At the DFT-LDA level, a two-dimensional crystal of In<sub>3</sub>GaTeSe<sub>3</sub> in Pm, #6 (1 layer) (remark: doubtful) shows an electron affinity (EA) of 4.39 eV.